DFT results

| formula | case | theory | remark | energy barrier measured from the isolated adsorbed reactants [eV] |
|---|---|---|---|---|
| surface step ZrF4* + AlI3* → AlFI3* + ZrF3* at the Al-terminated (110) facet of D0_23-type ZrAl3 | - | r²SCAN+rVV10//rev-vdW-DF2 | the same calculation in rev-vdW-DF2 missed its lab check; close to its periodic image, so may depend on the cell's size; further bonds break past the saddle; the top lies below the separated reactants or products | 1.33 |
| reaction Co(tmeda)Cl2* + Si(CH3)3* → Co(tmeda)Cl* + SiCl(CH3)3* on Co(0001) | tmeda: tetramethylethylenediamine | optB88-vdW//rev-vdW-DF2 | the same calculation in rev-vdW-DF2 missed its lab check; a bond is so stretched that an adsorbate may be little more than its pieces; the barrier may be far too high, as the path may not begin at the reactant's lowest pose; the path may not begin at the reactant's pose; only an estimate, as no saddle converged | 1.78 |
| surface step Al(CH3)2Cl2* + NiCl* → Al(CH3)Cl2* + Ni(CH3)Cl* on the aluminum-terminated (10-11) face of Ni2Al3 | - | RPBE//rev-vdW-DF2 | the saddle is only one stage's, and another may be higher; DFT didn't follow the whole path | 0.43 |
| the reaction Co(tmeda)Cl2* + Si* → Co(tmeda)Cl* + SiCl* on Co/Si-terminated CoSi2(110) | tmeda: tetramethylethylenediamine | rev-vdW-DF2 | this method missed its lab check | 0.56 |
| reaction Ru(Me-amd)2(CO)2* + O* → Ru(Me-amd)2(CO)* + CO2* on Ru(10-15) precovered with 5.9 O per nm² | 1.69 nm² cell, Me-amd: N,N'-dimethylacetamidinate | r²SCAN+rVV10//rev-vdW-DF2 | the same calculation in rev-vdW-DF2 missed its lab check on clean surfaces' barriers; the layer rearranges into a higher form than its reference, and a lower one may exist; the search may have missed a lower arrangement of the layer; the barrier may be too low, as DFT didn't follow the whole path; DFT didn't follow the whole path | 1.70 |
| surface reaction Al(CH3CH(CH2)CH3)3Cl(ads) + RuCl(CO)3(ads) → Al(CH3CH(CH2)CH3)2Cl(ads) + Ru(CH3CH(CH2)CH3)Cl(CO)3(ads) on RuAl(110) with Al/Ru termination | - | optB88-vdW//rev-vdW-DF2 | the same calculation in rev-vdW-DF2 missed its lab check; a much lower path may exist | 1.78 |
| MoO2F2* + Al* → MoO2F* + AlF* on Mo(110) predosed to 14.3 Al per nm² | 1.12 nm² cell | RPBE//rev-vdW-DF2 | an adsorbed state may be short-lived; it may split as it lands; the path may rise further; only an estimate, as no saddle converged; further bonds break past the saddle | 0.47 |
| reaction Ir(EtCp)(cod)* + O* → Ir(EtCp)* + cyclo[CH(O)CH2CH2CHCHCH2CH2CH]* on Ir(111) precovered with 5.0 O per nm² | 1.61 nm² cell, cod: 1,5-cyclooctadiene | rev-vdW-DF2 | this method missed its lab check on clean surfaces' barriers; DFT didn't follow the whole path | 2.25 |
| β-Mo2N(001) surface reaction MoO(NH2)Cl3(ad) + H(ad) → MoO(NH2)Cl2(ad) + HCl(ad) (Mo/N termination) | - | optB88-vdW//rev-vdW-DF2 | the same calculation in rev-vdW-DF2 missed its lab check; a much lower path may exist; the path's real top is probably higher; only an estimate, as no saddle converged | 4.32 |
| reaction ScI* + H* → Sc* + HI* on Sc/Si-terminated ScSi(010) (axes c < a < b) | - | r²SCAN+rVV10//rev-vdW-DF2 | the same calculation in rev-vdW-DF2 missed its lab check; a lower minimum lies just before the saddle; the saddle is mainly another motion than the bond's breaking | 3.20 |
| NiCl2* + H* → NiCl* + HCl* at the Si-terminated (111) facet of NiSi2 with 7.8 H per nm² already preadsorbed | 1.15 nm² cell | r²SCAN+rVV10//rev-vdW-DF2 | the same calculation in rev-vdW-DF2 missed its lab check on clean surfaces' barriers; the layer rearranges into a higher form than its reference, and a lower one may exist; it may split as it lands | 1.02 |
| N2H4(a) + I(a) → NH2NH(a) + HI(a) on an ε-TaN(10-11) slab terminated by N atoms | - | optB88-vdW//rev-vdW-DF2 | the same calculation in rev-vdW-DF2 missed its lab check | 1.60 |
| reaction cod* + O* → cyclo[CH2CH2CHCHCH2CHCHCH]* + OH* on Pt(111) | cod: 1,5-cyclooctadiene | optB88-vdW//rev-vdW-DF2 | the same calculation in rev-vdW-DF2 missed its lab check | 0.99 |
| AlCl3* + CuI* → AlCl3I* + Cu* step on the (001) facet of the η2 phase of CuAl with Al/Cu termination, Miller indices referred to axes b < c < a | - | r²SCAN+rVV10//rev-vdW-DF2 | the same calculation in rev-vdW-DF2 missed its lab check; the barrier may be too low, as DFT didn't follow the whole path | 1.75 |
| reaction RhHF5* + H* → RhF5* + H2* on the Rh(111) surface | - | RPBE//rev-vdW-DF2 | the path's real top is probably higher; probably too high; only an estimate, as no saddle converged | 0.17 |
| reaction Hf(N(CH3)2)2(NH2)(Cp)* + H* → Hf(N(CH3)2)(NH2)(Cp)* + HN(CH3)2* on Hf/N-terminated HfN(100) | - | rev-vdW-DF2 | this method missed its lab check; a much lower path may exist | 1.95 |
| the reaction Cu(Cp)* + H* → Cu* + CpH* on Al/Cu-terminated θ-CuAl2(101) | - | rev-vdW-DF2 | this method missed its lab check; the saddle is only one stage's, and another may be higher; DFT didn't follow the whole path | 0.95 |
| the reaction Ni(tmeda)Cl2* + AlCl3* → Ni(tmeda)Cl* + AlCl4* on Al-terminated NiAl(100) | tmeda: tetramethylethylenediamine | rev-vdW-DF2 | this method missed its lab check | 0.24 |
| surface reaction Al(CH3)2(ads) + WBr5(ads) → Al(CH3)2Br(ads) + WBr4(ads) on W(110) | - | r²SCAN+rVV10//rev-vdW-DF2 | the same calculation in rev-vdW-DF2 missed its lab check; the saddle is mainly another motion than the bond's breaking; a reactant or product has no intact minimum; further bonds break past the saddle | 0.27 |
| reaction Ni(tmeda)Cl2* + H* → Ni(tmeda)Cl* + HCl* on Ni/Si-terminated NiSi(111) precovered with 2.6 H per nm² | 1.54 nm² cell, tmeda: tetramethylethylenediamine | RPBE//rev-vdW-DF2 | an adsorbed state may be short-lived; the layer rearranges into a higher form than its reference, and a lower one may exist | 1.07 |
| elementary step Ti(CH3)Cl3* + H* → Ti(CH3)Cl2* + HCl* on N/Ti-terminated TiN(100) | - | RPBE//rev-vdW-DF2 | freeing the products takes more than this barrier; the path's real top is probably higher; only an estimate, as no saddle converged; a reactant or product has no intact minimum | 1.91 |
| surface step MoOCl4* + SiCl3* → MoOCl3* + SiCl4* on the silicon-terminated (110) face of Mo5Si3 | - | optB88-vdW//rev-vdW-DF2 | the same calculation in rev-vdW-DF2 missed its lab check; the barrier may be too low, as DFT didn't follow the whole path; a much lower path may exist | 1.23 |
| reaction Ti(N(CH3)2)2Cl2* + H* → Ti(N(CH3)2)2Cl* + HCl* on Al-terminated γ-TiAl(110) precovered with 6.6 H per nm² | 1.37 nm² cell | optB88-vdW//rev-vdW-DF2 | the same calculation in rev-vdW-DF2 missed its lab check on clean surfaces' barriers; the layer rearranges into a lower form than its reference; the layer has a lower arrangement that the search missed; only an estimate, as no saddle converged | 2.05 |
| reaction Ni(CH2CHCH2)2* + H* → Ni(CH2CHCH2)* + CH3CHCH2* on Ni-terminated δ-Ni2Si(100) (axes b < a < c) precovered with 7.6 H per nm² | 1.05 nm² cell | optB88-vdW//rev-vdW-DF2 | the same calculation in rev-vdW-DF2 missed its lab check on clean surfaces' barriers; the layer rearranges into a higher form than its reference, and a lower one may exist | 0.77 |